Simulation summary

r2SCAN+rVV10 run on amorphous InGaZnO4 with 6.9 OH per nm², band of the Ga-O stretch of O bonded to Ga and Si (mixed with the symmetric Si-C stretch of CH3 bonded to Si; Si-O stretch of O bonded to Ga and Si; one mode per cell) at the reacting site before the step O-H* + O-SiMe2(NMe2)* → (O)2SiMe2* + HNMe2 (earlier: SiMe2(NMe2)2 binds at O-H and loses NMe2 as HNMe2), 1.2 nm² cell (remark: one small patch, and a learned potential made the glass) finished: average length of the bonds undergoing the stretching vibration = 1.801 angstrom, bond-parallel Cartesian force constant k∥ between the two bonded atoms = 16.8 eV/Å², share of the assigned vibration in the band = 39 %
rev-vdW-DF2 run on hydroxylated monoclinic HfO2(-111), with 2.3 terminal OH and 2.3 bridging OH per nm², band of the symmetric C-H stretch of CH2 bonded to C and Ga (one mode per cell) at the reacting site after the step O-H* + GaEt3 → O-GaEt2* + C2H6, 1.3 nm² cell (remark: the product may have lower forms) finished: average length of the bonds undergoing the stretching vibration = 1.105 angstrom